When an N atom (in C2H7NSi; bonded to 2 C and Si; accepting an H bond from O) of the adsorbed product of the step O-H* + O-SiH(NMe2)2* → (O)2SiH(NMe2)* + HNMe2 (earlier: SiH(NMe2)3 binds at O-H and loses NMe2 as HNMe2) on hydroxylated α-Al2O3 (0001) facet with bridge-bonded OH at a surface concentration of 15.3/nm² (adsorption density 0.73 nm⁻²) is calculated with HSE06 ΔSCF on r²SCAN+rVV10 geometries (remark: not checked against measurements; the product may have lower forms), the core-level N 1s binding-energy shift (relative to N bonded to 2 C and Si in gaseous SiH(NMe2)3) is -1.30 eV.
When an N atom (in C4H12N2Si; bonded to 2 C and Si, and to Ir of the surface) of reacted SiH2(NMe2)2 (split into C4H12N2Si (on Ir) and 2 × H (on Ir)) on clean Ir(111) (adsorption density 0.98 nm⁻²) is calculated with r²SCAN ΔSCF on r²SCAN+rVV10 geometries (remark: not checked against measurements; other products may be lower), the core-level N 1s binding-energy shift (relative to N bonded to 2 C and Si in gaseous SiH2(NMe2)2, after adding the adsorbate-free surface's work function) is 0.46 eV, the initial-state part of the N 1s shift (relative to N bonded to 2 C and Si in gaseous SiH2(NMe2)2, after adding the adsorbate-free surface's work function) is 3.30 eV and the final-state (screening) part of the N 1s shift (relative to N bonded to 2 C and Si in gaseous SiH2(NMe2)2, after adding the adsorbate-free surface's work function) is -2.84 eV.
When an N atom (bonded to 3 Si at 1.70 to 1.77 Å; 5.2 Å from the defect's centre; 4.0 Å into the amorphous Si3N4 from the interface at the metal face (0001) of Al0.25Ga0.75N) at an N vacancy (charge -1; 1.2 Å into the amorphous Si3N4 from the interface at the metal face (0001) of Al0.25Ga0.75N) in a stack of Si3N4 on the polar planes of Al0.25Ga0.75N is calculated with HSE06 ΔSCF (remark: atoms' shifts narrowly missed their lab check; one small model of the interface; includes this model's interface dipole), the core-level N 1s binding-energy shift (relative to the mean line inside the Al0.25Ga0.75N without the defect) is -0.22 eV.
We ran PBEsol ΔSCF on r²SCAN geometries on the scandium-fluorine pair (Sc(Ga)–F(i)) in wurtzite gallium nitride (charge -1, atom: N with 3 Ga at 1.90 to 1.97 Å and 1 Sc at 2.11 Å, 2.1 Å from the defect) (remark: such values missed their lab check) and found that its core-level N 1s binding-energy shift (relative to the perfect crystal) is -1.09 eV.
We ran r²SCAN ΔSCF on r²SCAN+rVV10 geometries on an N atom (bonded to 2 C and Ta; one of 2 alike) of intact adsorbed Ta(NMe2)5 on clean Ru(0001) (adsorption density 0.99 nm⁻²) (remark: not checked against measurements; at best metastable, as a reacted form is lower; the hole is probably overscreened in this small cell; a charge-transfer final state, so the main line may lie higher) and found that its core-level N 1s binding-energy shift (relative to N bonded to 2 C and Ta in gaseous Ta(NMe2)5, a mean over 5 such atoms, after adding the adsorbate-free surface's work function) is -0.05 eV and its final-state (screening) part of the N 1s shift (relative to N bonded to 2 C and Ta in gaseous Ta(NMe2)5, a mean over 5 such atoms, after adding the adsorbate-free surface's work function) is -1.76 eV.
We ran PBEsol ΔSCF on HSE06 geometries on an N atom (bonded to 1 Al at 1.90 Å and 3 Ga at 1.95 to 1.96 Å; 3.2 Å from the defect's centre; 1.0 Å into the Al0.25Ga0.75N from the interface at the Ga face (0001) of GaN) at an N vacancy (charge 0; spin moment 1 μB; 1.0 Å into the Al0.25Ga0.75N from the interface at the Ga face (0001) of GaN) in a stack of Al0.25Ga0.75N coherently grown on (0001)-oriented GaN (remark: atoms' shifts narrowly missed their lab check; one small model of the interface; the alloy is an ordered stand-in; the mean of any spin-split line; includes this model's interface dipole) and found that its core-level N 1s binding-energy shift (relative to the mean line inside the GaN without the defect) is -0.16 eV.
We ran r²SCAN ΔSCF on r²SCAN+rVV10 geometries on an N atom (bonded to 2 C and Si, and to Ti of the surface; one of 2 alike) of intact adsorbed SiMe2(NMe2)2 on bare TiO2 anatase (101) surface (adsorption density 0.86 nm⁻²) (remark: not checked against measurements) and found that its core-level N 1s binding-energy shift (relative to N bonded to 2 C and Si in gaseous SiMe2(NMe2)2) is 0.96 eV, its initial-state part of the N 1s shift (relative to N bonded to 2 C and Si in gaseous SiMe2(NMe2)2) is 2.50 eV and its final-state (screening) part of the N 1s shift (relative to N bonded to 2 C and Si in gaseous SiMe2(NMe2)2) is -1.54 eV.
When an N atom (bonded to 5 Ti at 2.05 to 2.15 Å and 1 Al at 2.32 Å; bonded to the added Al; in the electrode's outer plane) at Al on Zr's site (2.4 Å into the monoclinic ZrO2(010) from the electrode's outer plane) in a stack of monoclinic ZrO2(010) slab contacted on both sides by TiN(001) is calculated with LAK ΔSCF on r²SCAN geometries (remark: atoms' shifts narrowly missed their lab check; one small model of the interface; the stack has a lower, rebuilt form; includes a wider rearrangement of the stack; the stack's own moments are left out), the core-level N 1s binding-energy shift (relative to the same atom without the defect) is -0.20 eV.
We ran PBEsol ΔSCF on HSE06 geometries on an N atom (bonded to 3 Si at 1.72 to 1.84 Å; 5.0 Å from the defect's centre; 2.9 Å into the amorphous Si3N4 from the other interface) at an N vacancy (charge +1; 4.2 Å into the amorphous Si3N4 from the interface) in a stack of Si3N4 on (111) silicon (remark: atoms' shifts narrowly missed their lab check; one small model of the interface; atoms move off their sites) and found that its core-level N 1s binding-energy shift (relative to the same atom without the defect) is 3.32 eV, its initial-state part of the N 1s shift (relative to the same atom without the defect) is 3.37 eV and its final-state (screening) part of the N 1s shift (relative to the same atom without the defect) is -0.05 eV.
We ran HSE06 ΔSCF on an N atom (bonded to 1 N at 1.43 Å and 2 Si at 1.72 to 1.74 Å; 3.5 Å from the defect's centre; 3.0 Å into the amorphous Si3N4 from the interface) at interstitial O (charge 0; 0.5 Å into the amorphous Si3N4 from the interface) in a stack of SiO2 on Si3N4 (remark: atoms' shifts narrowly missed their lab check; one small model of the interface) and found that its core-level N 1s binding-energy shift (relative to the same atom without the defect) is 1.13 eV.
When an N atom (bonded to 2 C and Hf, and to In of the surface) of intact adsorbed HfCp(NMe2)3 on bare, unpassivated (110) InP (adsorption density 0.68 nm⁻²) is calculated with PBEsol ΔSCF on r²SCAN+rVV10 geometries (remark: not checked against measurements), the core-level N 1s binding-energy shift (relative to N bonded to 2 C and Hf in gaseous HfCp(NMe2)3, a mean over 3 such atoms) is 0.36 eV.
We ran HSE06 ΔSCF on r²SCAN+rVV10 geometries on an N atom (in C7H12NZr; bonded to 2 C and Zr, and to Zr of the surface) of the adsorbed product of the step O-Zr(C5H5)(NMe2)2* → O-ZrH(C5H5)(NMe2)* + MeN=CH2 (earlier: ZrCp(NMe2)3 binds at O-H and loses NMe2 as HNMe2) on (-111)-oriented monoclinic ZrO2 after surface hydroxylation (4.5 × 10¹⁴ OH/cm² in bridging sites) (adsorption density 0.75 nm⁻²) (remark: not checked against measurements; the product may have lower forms) and found that its core-level N 1s binding-energy shift (relative to N bonded to 2 C and Zr in gaseous ZrCp(NMe2)3, a mean over 3 such atoms) is -0.16 eV.
We ran r²SCAN ΔSCF on r²SCAN+rVV10 geometries on an N atom (in C9H17N2Zr; bonded to 2 C and Zr) of the adsorbed product of the step O-H* + ZrCp(NMe2)3 → O-Zr(C5H5)(NMe2)2* + HNMe2 on amorphous HfO2 with 6.7 OH groups/nm² (adsorption density 0.84 nm⁻²) (remark: not checked against measurements; one small patch, and a learned potential made the glass; the product may have lower forms) and found that its core-level N 1s binding-energy shift (relative to N bonded to 2 C and Zr in gaseous ZrCp(NMe2)3, a mean over 3 such atoms) is -0.96 eV, its initial-state part of the N 1s shift (relative to N bonded to 2 C and Zr in gaseous ZrCp(NMe2)3, a mean over 3 such atoms) is -0.16 eV and its final-state (screening) part of the N 1s shift (relative to N bonded to 2 C and Zr in gaseous ZrCp(NMe2)3, a mean over 3 such atoms) is -0.80 eV.
We ran PBEsol ΔSCF on r²SCAN+rVV10 geometries on an N atom (in C4H13MoN2O; bonded to 2 C and Mo; one of 2 alike) of the adsorbed product of the step O-Mo(NMe2)3* + H2O → O-Mo(NMe2)2(OH)* + HNMe2 (earlier: Mo(NMe2)4 binds at O-H and loses NMe2 as HNMe2) on α-cristobalite SiO2(101) with 4.9 single silanols per nm² (coverage 0.61 per nm²) (remark: not checked against measurements; not fully relaxed in its magnetic state; the product may have lower forms) and found that its core-level N 1s binding-energy shift (relative to N bonded to 2 C and Mo in gaseous Mo(NMe2)4) is 0.75 eV.
We ran HSE06 ΔSCF on r²SCAN+rVV10 geometries on an N atom (in C5H16NSi, which has no bond to the surface; bonded to H, 2 C and Si) of reacted SiMe3(NMe2) (turned into C5H16NSi (with H from the slab, with no bond to the surface)) on GaAs(100)-(2×2), ending in As dimers with one H each (adsorption density 0.78 nm⁻²) (remark: not checked against measurements; other products may be lower) and found that its core-level N 1s binding-energy shift (relative to N bonded to 2 C and Si in gaseous SiMe3(NMe2)) is 2.43 eV.
We ran PBEsol ΔSCF on r²SCAN+rVV10 geometries on an N atom (bonded to 2 C, and to La of the surface) of intact adsorbed pyridine on bare hexagonal La2O3(0001) surface (adsorption density 0.83 nm⁻²) (remark: not checked against measurements; a little less sure, as it converged slowly) and found that its core-level N 1s binding-energy shift (relative to N bonded to 2 C in gaseous pyridine) is -0.39 eV.
We ran PBEsol ΔSCF on r²SCAN+rVV10 geometries on an N atom (in H3N2; bonded to 2 H and N, and to Zn of the surface; donating an H bond to O) of the adsorbed product of the step OH* + N2H4 → NHNH2* + H2O on hydroxylated wurtzite ZnO(0001), with 5.6 bridging OH per nm² (coverage 0.92 per nm²) (remark: not checked against measurements; the slab has an unscreened polarization field; the product may have lower forms) and found that its core-level N 1s binding-energy shift (relative to N bonded to 2 H and N in gaseous N2H4) is -2.54 eV.
We ran PBEsol ΔSCF on r²SCAN+rVV10 geometries on an N atom (in C6H18HfN3; bonded to 2 C and Hf, and to W of the surface) of the adsorbed product of the step Hf(NMe2)4 → Hf(NMe2)3* + NMe2* on O-covered W(110) (0.50 ML, threefold sites, 2×1) (adsorption density 0.88 nm⁻²) (remark: not checked against measurements; the product may have lower forms) and found that its core-level N 1s binding-energy shift (relative to N bonded to 2 C and Hf in gaseous Hf(NMe2)4, after adding the adsorbate-free surface's work function) is 0.52 eV.
When the magnesium-titanium pair (Mg(Si)–Ti(Si)) in β-silicon nitride in P6_3/m (charge -2, atom: N with 1 Si at 1.66 Å, 1 Ti at 1.77 Å and 1 Mg at 1.95 Å, 1.8 Å from the defect) is calculated with r²SCAN ΔSCF (remark: such values missed their lab check), the core-level N 1s binding-energy shift (relative to the same site in the perfect crystal) is -2.69 eV, the core-level N 1s binding-energy shift (relative to the mean over N's sites in the perfect crystal) is -2.59 eV, the initial-state part of the N 1s shift (relative to the same site in the perfect crystal) is -2.19 eV and the final-state (screening) part of the N 1s shift (relative to the same site in the perfect crystal) is -0.50 eV.
When an N atom (in C8H26HfN4; bonded to 2 C and Hf; one of 2 alike) of reacted Hf(NMe2)4 (turned into C8H26HfN4 (with H2 from the slab, on O)) on amorphous Ta2O5 with 4.7 OH groups/nm² (adsorption density 0.79 nm⁻²) is calculated with HSE06 ΔSCF on r²SCAN+rVV10 geometries (remark: not checked against measurements; one small patch, and a learned potential made the glass; the surface is metastable, as it has a lower form; other products may be lower), the core-level N 1s binding-energy shift (relative to N bonded to 2 C and Hf in gaseous Hf(NMe2)4) is -0.23 eV.
We ran r²SCAN ΔSCF on HSE06 geometries on an N atom (bonded to 1 N at 1.52 Å, 2 Si at 1.90 to 1.92 Å and 1 Ga at 2.14 Å; 0.0 Å from the defect's centre; 1.4 Å into the amorphous Si3N4 from the interface at the Ga face (0001) of GaN) at an N dangling bond (backed by two Si and one Ga) (charge +1; 1.4 Å into the amorphous Si3N4 from the interface at the Ga face (0001) of GaN) in a stack of Si3N4 on the polar planes of GaN (remark: atoms' shifts narrowly missed their lab check; one small model of the interface; includes this model's interface dipole) and found that its core-level N 1s binding-energy shift (relative to the mean line inside the GaN without the defect) is 2.67 eV.
When Be on B's site next to a vacancy of N in BN in F-43m (charge +2, atom: N with 3 B at 1.52 to 1.57 Å and 1 Be at 1.58 Å, 1.6 Å from the defect) is calculated with HSE06 ΔSCF on r²SCAN geometries (remark: such values missed their lab check), the core-level N 1s binding-energy shift (relative to the perfect crystal) is 0.33 eV.
We ran PBEsol ΔSCF on r²SCAN+rVV10 geometries on an N atom (bonded to H, C and Si, and to Ga of the surface) of intact adsorbed SiH2(NHtBu)2 on amorphous InGaZnO4 with 6.9 OH groups/nm² (adsorption density 0.43 nm⁻²) (remark: not checked against measurements; one small patch, and a learned potential made the glass; the surface is metastable, as it has a lower form; a bond of the surface opens) and found that its core-level N 1s binding-energy shift (relative to N bonded to H, C and Si in gaseous SiH2(NHtBu)2) is 0.06 eV.
We ran r²SCAN ΔSCF on an N atom (bonded to 5 Ti at 2.04 to 2.08 Å; 2.2 Å from the defect's centre; 4.2 Å into the electrode from the electrode's other outer plane) at a Ti vacancy (4.2 Å into the electrode from the electrode's outer plane) in a stack of monoclinic HfO2(010) slab contacted on both sides by TiN(001) (remark: atoms' shifts narrowly missed their lab check; one small model of the interface; the stack has a lower, rebuilt form) and found that its core-level N 1s binding-energy shift (relative to the same atom without the defect) is -0.58 eV.